hcp Fe [P6_3/mmc, No. 194], +3% uniaxial strain along [11-20]
functional: EAM (force field)
energy relative to the unstrained cell: 1.877 meV/atom
uniaxial stress, positive in tension: 2.068 GPa

CdPSe3, two-dimensional crystal, +1% biaxial strain in its plane
functional: r2SCAN
remark: doubtful
energy relative to the unstrained cell: 1.425 meV/atom
mean in-plane stress, positive in tension: 0.710 N/m

In4Ga2P3Sb3 [Cm, No. 8], +1.6% biaxial strain in the (001) plane
functional: PBEsol
energy relative to the unstrained cell: 3.841 meV/atom
mean in-plane stress, positive in tension: 1.404 GPa

GeS, two-dimensional crystal, -3% biaxial strain in its plane
functional: PBE
energy relative to the unstrained cell: 13.72 meV/atom
mean in-plane stress, positive in tension: -1.783 N/m

In3PSb2 [I-4m2, No. 119], +1.5% biaxial strain in the (001) plane
functional: PBE+D3(BJ)
energy relative to the unstrained cell: 2.717 meV/atom
mean in-plane stress, positive in tension: 0.887 GPa

Pb2HfTiO6 [R3m], +0.5% biaxial strain in the (11-20) plane
functional: PBEsol
energy relative to the unstrained cell: 0.378 meV/atom
mean in-plane stress, positive in tension: 1.177 GPa

TiSnS4 [Imma, No. 74], -1% uniaxial strain along [010]
functional: LDA
energy relative to the unstrained cell: 0.389 meV/atom
uniaxial stress, positive in tension: -0.630 GPa

brookite TiO2, +3% biaxial strain in the (100) plane, other dimensions held
functional: rigid-ion Morse (force field)
energy relative to the unstrained cell: 26.67 meV/atom
mean in-plane stress, positive in tension: 12.09 GPa

ZrNbO4 [P-4m2, No. 115], -0.75% biaxial strain in the (001) plane
functional: PBEsol
energy relative to the unstrained cell: 2.414 meV/atom
mean in-plane stress, positive in tension: -4.505 GPa

LuCoMnO4 [R3m, No. 160], -3% biaxial strain in the (0001) plane
functional: PBE
remark: doubtful
energy relative to the unstrained cell: 17.14 meV/atom

ordered Mg0.5Zn0.5O [P3m1, No. 156], -1% biaxial strain in the (10-10) plane
functional: rigid-ion Morse (force field)
energy relative to the unstrained cell: 2.158 meV/atom
mean in-plane stress, positive in tension: -3.771 GPa

LiPd [P-6m2, No. 187], -1.5% biaxial strain in the (10-10) plane
functional: PET-OMAD-S (machine-learned potential)
energy relative to the unstrained cell: 3.235 meV/atom
mean in-plane stress, positive in tension: -2.597 GPa

ZnTe [F-43m, No. 216], +1.6% biaxial strain in the (001) plane
functional: PBEsol
energy relative to the unstrained cell: 2.710 meV/atom
mean in-plane stress, positive in tension: 1.009 GPa

ordered Sn0.125Si0.875 [Amm2, No. 38], -1% biaxial strain in the (001) plane
functional: r2SCAN
energy relative to the unstrained cell: 2.215 meV/atom
mean in-plane stress, positive in tension: -1.661 GPa

CdHg2Te3 [Imm2, No. 44], +2.4% biaxial strain in the (001) plane, other dimensions held
functional: LDA
energy relative to the unstrained cell: 11.12 meV/atom
mean in-plane stress, positive in tension: 2.080 GPa

InGa2AlO6 [Cm, No. 8], +1.5% shear strain between [001] and [010]
functional: MACE-MPA-0 (machine-learned potential)
energy relative to the unstrained cell: 0.311 meV/atom
shear stress: 0.573 GPa

cubic K2ReBr6, +2.4% biaxial strain in the (001) plane
functional: CHGNet 0.3.0 (machine-learned potential)
remark: not the ground state
energy relative to the unstrained cell: 0.744 meV/atom
mean in-plane stress, positive in tension: 0.137 GPa

SiO2 [Pccn], +3% biaxial strain in the (100) plane, other dimensions held
functional: PET-OMAD-S+D3(BJ) (machine-learned potential)
energy relative to the unstrained cell: 19.60 meV/atom
mean in-plane stress, positive in tension: 7.426 GPa

PdNi [R-3m, No. 166], -1.5% uniaxial strain along [11-20]
functional: MEAM (force field)
energy relative to the unstrained cell: 1.798 meV/atom
uniaxial stress, positive in tension: -3.022 GPa

HfNb3WC5 [R3m], -0.5% biaxial strain in the (0001) plane
functional: MACE-MPA-0 (machine-learned potential)
energy relative to the unstrained cell: 0.928 meV/atom
mean in-plane stress, positive in tension: -2.605 GPa

MnFeTi4O8 [F-43m, No. 216], +1% biaxial strain in the (001) plane
functional: SevenNet-0 (machine-learned potential)
energy relative to the unstrained cell: 0.705 meV/atom
mean in-plane stress, positive in tension: 1.039 GPa

ordered InP0.5As0.5 [I-42d, No. 122], +0.5% uniaxial strain along [001]
functional: PBEsol
energy relative to the unstrained cell: 0.110 meV/atom
uniaxial stress, positive in tension: 0.264 GPa

ZnPb2SnO5 [P3m1], +1.6% biaxial strain in the (0001) plane, other dimensions held
functional: rev-vdW-DF2
energy relative to the unstrained cell: 5.274 meV/atom
mean in-plane stress, positive in tension: 3.501 GPa

L12 Ni3Fe, -4.5% biaxial strain in the (001) plane
functional: LDA
remark: doubtful: it includes the strain energy of another functional's geometry
energy relative to the unstrained cell: -8.224 meV/atom